DFT results

We ran r2SCAN+rVV10 on hexagonal Ti3Se4 (P63/m, No. 176) and found that its incompressibility is 67 GPa.